Li$_2$TaNbO$_6$ (lithium tantalum niobium oxide) (R3)
functional: MACE-MPA-0 (machine-learned potential)
Hill-averaged shear modulus G$_H$: 68.49 GPa
Hill-averaged Young's modulus: 169.2 GPa
alloy formation enthalpy from the R3c parent compounds LiTaO$_3$ and LiNbO$_3$: -5.429 meV/atom
ν$_{VRH}$: 0.235
longitudinal wave speed c$_L$ in a polycrystal: 5.836 km s⁻¹
transverse sound velocity v$_t$ of the polycrystalline aggregate: 3.435 km s⁻¹

AlIn$_7$Ga$_4$As$_{12}$ (aluminum indium gallium arsenide) (P1)
functional: PET-OMat-S (machine-learned potential)
Hill-averaged shear modulus G$_H$: 29.13 GPa
Hill-averaged Young's modulus: 73.65 GPa
highest zone-center phonon frequency of the computed cell: 321.6 1/cm
alloy formation enthalpy from the Cm parent compounds In$_2$GaAs$_3$ and Al$_2$GaAs$_3$: 4.606 meV/atom